Relaxed structures from a DFT study of an N vacancy near the interface of amorphous Al2O3 on amorphous Si3N4

They can include metastable forms and reference structures, such as a clean host or a free molecule. Learned potentials proposed many of the starting structures, and made any amorphous part.

A reaction's end (Al52H2N71O78Si54, charge +1), relaxed in HSE06:
257
Lattice="11 0 0 0 11 0 0 0 22.616" pbc="T T T"
Si 5.837 1.139 0.221
N 6.611 2.683 0.23
O 0.103 4.742 0.244
Si 0.868 6.202 0.161
N 4.526 4.856 0.279
N 10.73 1.931 0.416
N 0.127 10.243 0.447
O 0.011 7.534 0.518
Si 10.135 8.901 0.714
N 2.286 3.235 0.786
Si 5.994 4.203 0.766
Al 2.003 9.905 0.777
Al 8.792 2.38 0.962
O 8.608 0.578 1.098
Si 3.172 1.754 1.067
N 2.194 6.044 1.19
N 1.97 0.627 1.34
Si 3.147 4.629 1.282
Si 3.301 7.325 1.43
N 6.914 9.129 1.399
Si 0.303 0.669 1.512
N 8.756 6.067 1.649
N 6.076 0.568 1.796
Si 7.515 10.709 1.983
N 2.487 8.691 2.051
N 6.425 4.679 2.348
N 9.491 9.03 2.26
N 4.693 7.018 2.408
N 4.052 1.891 2.536
Si 5.858 8.359 2.541
Si 8.642 7.523 2.6
N 8.832 3.203 2.674
Si 8.138 4.779 2.656
Si 4.9 0.416 3.036
N 3.678 4.506 2.972
N 4.842 9.602 3.149
N 10.931 0.338 3.151
Si 5.098 5.479 3.173
N 7.1 7.5 3.362
Si 3.202 9.3 3.482
Si 9.704 10.163 3.591
N 8.104 10.825 3.633
Si 3.375 2.957 3.697
N 2.86 10.968 3.897
N 1.693 2.519 3.96
N 9.531 7.241 4
Si 1.342 0.852 4.051
N 0.376 4.953 4.077
Si 8.871 3.162 4.423
N 8.433 5.021 4.441
N 5.625 0.778 4.527
Si 10.176 5.847 4.657
Si 7.244 6.466 4.722
N 5.695 5.695 4.801
Si 7.228 0.509 4.949
Si 0.722 3.602 4.936
N 2.787 8.831 5.163
N 10.047 9.54 5.179
N 7.691 2.266 5.289
N 4.034 2.84 5.324
N 10.242 2.862 5.482
Si 9.379 7.99 5.523
Si 2.744 10.534 5.589
N 1.186 0.257 5.691
Si 4.902 1.449 5.871
N 7.688 7.528 5.994
N 10.302 6.723 6.186
N 7.218 10.375 6.315
Si 5.203 5.602 6.426
Si 10.892 10.457 6.38
N 1.524 3.788 6.461
Si 2.986 7.899 6.548
N 3.85 0.311 6.605
Si 3.183 3.491 6.662
Si 7.18 3.024 6.789
N 4.649 7.287 6.789
N 9.761 0.586 7.012
N 6.04 1.765 7.144
Si 10.027 2.255 7.149
N 3.795 5.005 7.053
Si 7.226 8.742 7.057
N 6.301 4.512 7.283
N 1.862 6.81 7.306
Si 8.378 10.795 7.488
Si 0.169 6.553 7.579
N 0.425 9.469 7.695
N 8.626 3.028 7.802
N 8.761 9.115 7.75
N 3.227 9.016 7.936
N 3.47 2.552 8.091
Si 0.918 3.95 8.071
Si 3.537 0.861 8.189
Si 2.958 5.872 8.261
Si 4.608 8.026 8.322
N 0.271 2.427 8.421
N 10.745 5.093 8.438
N 6.235 8.495 8.558
Si 10.133 8.876 8.678
Si 1.829 9.685 8.682
N 2.068 0.352 8.821
Si 6.271 1.291 8.771
N 7.686 0.324 8.951
Si 6.002 4.235 9.048
N 2.161 4.615 9.049
N 10.605 7.351 9.017
N 4.816 0.568 9.334
N 6.678 2.732 9.533
Si 8.26 3.4 9.459
N 3.872 6.904 9.475
Si 1.166 1.573 9.639
Si 3.24 3.416 9.566
N 7.403 5.051 9.675
Si 10.741 5.967 9.949
N 4.607 4.325 10.014
N 9.833 9.72 10.095
Si 6.474 8.903 10.217
N 1.599 9.199 10.328
Si 8.307 10.462 10.295
N 2.321 2.459 10.624
Al 3.151 8.241 10.742
N 9.284 3.084 10.785
N 0.186 0.884 10.863
N 4.884 9.218 10.896
Si 4.644 10.982 10.911
O 9.433 5.785 11.013
Si 7.809 5.915 11
Si 0.269 10.126 10.994
Al 4.243 5.708 11.107
O 0.893 5.877 11.056
O 7.179 7.471 11.264
Si 9.774 1.622 11.541
H 10.075 7.882 11.545
N 8.592 0.422 11.642
O 3.295 0.131 11.879
O 3.385 6.993 11.994
H 10.633 7.759 12.01
N 5.712 0.554 12.083
Al 2.658 1.772 12.315
Al 9.288 4.163 12.278
O 7.668 5.1 12.485
O 0.066 9.933 12.552
O 4.88 5.156 12.767
Al 0.967 5.777 12.787
Al 7.344 0.299 12.893
O 9.822 2.332 13.14
O 3.984 2.761 13.117
Al 7.22 8.182 13.064
O 10.586 4.711 13.267
Al 4.736 10.218 13.262
O 1.978 4.404 13.363
Al 5.356 1.761 13.46
Al 4.203 7.267 13.563
O 6.618 9.733 13.62
O 1.426 1.668 13.689
O 6.018 7.144 13.687
O 1.077 7.215 13.683
Al 6.423 5.415 13.84
O 8.849 8.195 13.788
Al 9.919 9.677 13.752
Al 0.579 3.307 13.905
O 3.882 8.901 13.889
O 7.085 1.74 13.968
Al 3.645 4.363 13.992
O 8.697 10.855 14.241
O 4.488 0.53 14.411
Al 8.801 1.7 14.831
O 3.725 6.124 14.807
Al 0.981 0.457 15.007
O 0.208 9.775 14.982
O 5.906 4.223 15.137
O 7.837 5.922 15.103
Al 0.863 8.139 15.068
Al 8.813 7.348 15.432
O 8.728 3.392 15.507
Al 7.538 10.239 15.567
O 10.492 1.205 15.668
O 0.52 3.526 15.685
O 3.358 3.639 15.69
O 10.514 7.318 15.97
O 2.336 0.053 16.055
Al 4.265 0.177 16.124
Al 7.435 4.523 16.19
O 2.193 8.221 16.219
Al 3.067 6.695 16.308
O 8.116 8.73 16.319
O 6.046 10.647 16.307
O 8.182 0.827 16.432
Al 4.919 3.394 16.526
O 1.709 5.628 16.612
Al 10.043 3.557 16.66
Al 1.932 3.878 16.7
O 4.872 1.684 16.832
Al 6.602 1.242 17.243
Al 0.143 6.245 17.225
Al 9.922 0.779 17.344
O 6.787 3.137 17.338
Al 2.335 9.687 17.262
O 9.752 5.158 17.362
O 6.756 5.62 17.566
O 4.005 10.066 17.551
O 4.129 6.77 17.692
O 9.592 2.456 17.968
O 4.538 4.087 18.11
O 9.556 10.165 18.054
Al 8.195 8.936 18.231
O 0.487 0.778 18.342
O 1.469 3.392 18.323
Al 5.832 6.929 18.254
O 6.348 8.571 18.291
O 1.342 9.253 18.604
Al 6.293 4.262 18.741
Al 5.389 10.052 18.66
O 6.685 0.329 18.794
O 0.811 6.421 18.823
O 8.954 7.417 18.815
Al 3.64 6.217 19.349
Al 10.972 10.272 19.28
Al 1.461 1.892 19.418
Al 9.155 5.745 19.386
Al 9.199 3.125 19.526
O 7.896 4.438 19.596
O 3.247 1.776 19.704
Al 3.999 3.352 19.685
O 10.323 4.454 19.777
Al 1.079 4.794 19.943
O 5.351 6.152 19.868
Al 1.258 7.812 19.869
O 2.925 4.774 19.988
O 3.067 7.722 20.023
O 7.993 9.431 20.071
O 5.686 3.407 20.211
O 4.489 10.153 20.166
Al 7.886 0.271 20.284
O 9.78 0.255 20.445
O 8.085 2.064 20.351
O 10.848 8.772 20.399
Al 9.201 8.171 20.604
O 1.384 0.513 20.698
O 1.027 3.135 20.928
Al 3.308 0.345 20.972
O 9.067 6.443 21.082
Al 7.213 3.395 21.226
O 1.122 6.308 21.168
Al 4.088 8.705 21.2
O 5.907 8.105 21.478
Al 10.919 0.517 21.7
O 6.743 0.057 21.786
Al 5.331 6.344 21.866
O 2.871 9.775 21.912
O 6.835 5.265 22.222
Al 7.055 9.242 22.192
O 8.785 3.732 22.266
O 8.868 8.786 22.28
N 4.188 1.214 22.399
Al 8.707 5.484 22.522
O 3.922 7.46 22.514
Si 0.784 3.259 22.582

A reaction's end (Al52H2N71O78Si54, charge +1), relaxed in HSE06:
257
Lattice="11 0 0 0 11 0 0 0 22.616" pbc="T T T"
Si 5.839 1.141 0.216
N 6.615 2.682 0.218
O 0.109 4.744 0.237
Si 0.874 6.202 0.158
N 4.528 4.853 0.268
N 10.74 1.931 0.416
N 0.139 10.242 0.445
O 0.021 7.53 0.527
Si 10.152 8.9 0.721
Al 2.019 9.909 0.741
N 2.288 3.234 0.768
Si 5.996 4.198 0.75
Al 8.8 2.374 0.954
O 8.609 0.576 1.086
Si 3.176 1.756 1.05
N 2.202 6.042 1.181
N 1.981 0.623 1.331
Si 3.148 4.624 1.269
Si 3.307 7.325 1.401
N 6.907 9.13 1.376
Si 0.315 0.665 1.51
N 8.763 6.055 1.654
N 6.067 0.571 1.793
N 2.492 8.694 2.014
Si 7.505 10.706 1.959
N 6.425 4.669 2.332
N 9.493 9.021 2.259
N 4.692 7.01 2.385
N 4.045 1.892 2.525
Si 5.856 8.354 2.517
Si 8.136 4.763 2.646
Si 8.643 7.513 2.593
N 8.831 3.188 2.669
Si 4.88 0.41 3.026
N 3.672 4.497 2.961
N 10.935 0.331 3.145
Si 5.092 5.468 3.147
N 4.838 9.592 3.137
N 7.092 7.485 3.337
Si 3.193 9.296 3.451
Si 9.697 10.16 3.572
N 8.099 10.827 3.607
Si 3.365 2.949 3.69
N 2.872 10.966 3.894
Si 1.349 0.845 4.043
N 1.682 2.516 3.956
N 9.525 7.226 3.993
N 0.378 4.95 4.107
Si 8.86 3.144 4.415
N 8.423 5.003 4.43
N 5.603 0.773 4.517
Si 10.154 5.83 4.655
Si 7.223 6.44 4.693
N 5.685 5.658 4.776
Si 7.209 0.507 4.907
Si 0.709 3.585 4.948
N 2.732 8.81 5.107
N 10.03 9.525 5.153
N 7.676 2.247 5.276
N 4.003 2.803 5.326
N 10.228 2.838 5.473
Si 9.349 7.978 5.512
Si 2.74 10.505 5.587
N 1.188 0.246 5.679
Si 4.883 1.419 5.874
N 7.649 7.508 5.955
N 10.24 6.695 6.19
N 7.187 10.361 6.256
Si 10.882 10.443 6.337
Si 5.166 5.552 6.39
N 1.487 3.734 6.494
Si 2.897 7.841 6.467
N 3.846 0.276 6.623
Si 3.151 3.436 6.67
N 4.559 7.236 6.7
Si 7.172 2.986 6.781
N 9.749 0.56 6.982
N 3.767 4.951 7.032
Si 7.179 8.733 6.987
Si 10.026 2.224 7.14
N 6.022 1.735 7.15
N 6.279 4.467 7.256
N 1.804 6.748 7.257
Si 8.355 10.765 7.411
Si 0.119 6.518 7.568
N 0.396 9.452 7.644
N 8.721 9.085 7.679
N 8.624 2.981 7.793
N 3.139 8.984 7.839
N 3.469 2.514 8.104
Si 0.888 3.92 8.112
Si 3.541 0.823 8.224
Si 2.924 5.836 8.216
Si 4.513 8.012 8.206
N 6.14 8.498 8.424
N 0.244 2.388 8.456
N 10.721 5.079 8.473
Si 10.092 8.874 8.603
Si 1.787 9.666 8.638
N 2.055 0.323 8.831
Si 6.24 1.26 8.78
N 7.665 0.29 8.881
Si 6.029 4.174 9.023
N 10.557 7.361 8.979
N 2.15 4.598 9.059
N 4.812 0.539 9.402
N 3.831 6.88 9.394
Si 8.295 3.361 9.456
N 6.705 2.674 9.552
Si 3.241 3.402 9.565
N 7.474 4.957 9.594
Si 1.165 1.54 9.674
Si 10.691 6.015 9.949
N 4.633 4.302 9.989
N 9.83 9.776 9.996
Si 6.204 8.586 10.112
Si 8.474 10.702 10.206
N 1.554 9.152 10.271
H 7.287 9.557 10.513
N 2.306 2.465 10.628
Al 3.059 8.157 10.687
N 9.365 3.152 10.793
N 4.73 9.114 10.761
N 0.206 0.84 10.937
Si 7.726 5.893 10.898
O 6.811 7.239 10.892
O 9.367 5.95 11.022
Si 0.25 10.06 10.973
Si 4.598 10.851 10.971
Al 4.281 5.703 11.057
O 0.831 5.961 11.06
N 8.544 0.594 11.581
Si 9.825 1.694 11.594
O 3.247 0.152 11.852
O 3.329 6.918 11.941
N 5.702 0.25 12.22
Al 9.306 4.338 12.202
H 7.752 9.329 12.198
Al 2.677 1.774 12.308
O 7.639 5.122 12.419
O 10.881 9.576 12.417
O 4.894 5.201 12.756
Al 1.014 5.791 12.781
Al 7.417 0.133 12.924
O 4.066 2.722 13.08
O 9.916 2.303 13.185
O 10.609 4.732 13.24
O 2.009 4.375 13.318
Al 7.288 8.4 13.401
Al 5.395 1.668 13.468
Al 4.237 7.194 13.475
O 6.08 7.196 13.568
Al 4.808 10.168 13.557
O 1.468 1.668 13.701
O 1.142 7.169 13.747
Al 6.472 5.467 13.827
O 3.861 8.819 13.831
Al 9.936 9.611 13.792
O 7.116 1.675 13.921
Al 0.575 3.297 13.868
Al 3.683 4.339 13.963
O 8.931 8.14 13.994
O 6.526 9.78 14.213
O 8.742 10.826 14.227
O 4.493 0.557 14.561
Al 8.803 1.683 14.809
O 3.785 6.11 14.787
O 0.314 9.817 14.893
Al 1.002 0.507 15.038
O 5.939 4.254 15.13
O 7.852 5.949 15.119
Al 0.912 8.159 15.073
O 8.727 3.386 15.485
Al 8.864 7.334 15.591
O 10.487 1.202 15.694
O 0.543 3.523 15.652
O 3.388 3.626 15.663
Al 7.453 10.259 15.719
O 2.321 0.12 16.129
O 10.584 7.394 16.059
Al 7.461 4.543 16.192
O 2.244 8.255 16.214
Al 4.224 0.282 16.285
Al 3.108 6.718 16.265
O 8.147 0.853 16.427
O 8.107 8.736 16.424
Al 4.946 3.461 16.527
Al 10.059 3.56 16.619
O 1.761 5.634 16.59
O 6.014 10.675 16.637
Al 1.956 3.879 16.67
O 4.891 1.771 16.935
Al 0.205 6.239 17.229
O 9.786 5.179 17.289
Al 2.312 9.7 17.281
Al 9.923 0.797 17.365
Al 6.629 1.332 17.361
O 6.814 3.207 17.371
O 6.792 5.677 17.564
O 3.94 10.115 17.637
O 4.158 6.806 17.66
O 9.592 2.484 17.952
O 4.541 4.165 18.105
O 9.543 10.196 18.087
Al 5.845 6.973 18.243
O 1.493 3.393 18.296
Al 8.202 8.95 18.297
O 0.479 0.792 18.362
O 6.363 8.6 18.356
O 1.311 9.245 18.602
Al 5.439 10.125 18.604
Al 6.292 4.358 18.769
O 0.879 6.415 18.82
O 6.741 0.411 18.899
O 8.983 7.433 18.851
Al 3.656 6.205 19.3
Al 10.973 10.281 19.299
Al 1.474 1.905 19.413
Al 9.155 5.776 19.434
Al 9.216 3.161 19.509
O 7.908 4.471 19.612
O 3.262 1.789 19.689
Al 4.016 3.362 19.666
O 10.341 4.492 19.742
O 5.376 6.13 19.833
Al 1.101 4.812 19.94
Al 1.285 7.816 19.871
O 2.941 4.777 19.992
O 3.098 7.715 19.994
O 8.011 9.438 20.128
O 5.704 3.413 20.193
O 4.543 10.174 20.154
Al 7.919 0.299 20.329
O 8.149 2.097 20.379
O 10.877 8.776 20.426
O 9.798 0.25 20.469
Al 9.234 8.181 20.639
O 1.407 0.526 20.697
Al 3.342 0.347 20.946
O 1.017 3.145 20.912
O 9.086 6.454 21.115
Al 7.228 3.404 21.223
O 1.132 6.318 21.168
Al 4.119 8.713 21.16
O 5.921 8.087 21.461
Al 10.948 0.524 21.704
O 6.758 0.067 21.801
Al 5.331 6.343 21.855
O 2.887 9.773 21.876
O 6.838 5.265 22.212
Al 7.069 9.239 22.16
O 8.792 3.742 22.286
O 8.882 8.779 22.303
N 4.194 1.218 22.387
Al 8.707 5.486 22.535
O 3.925 7.461 22.486
Si 0.785 3.261 22.572
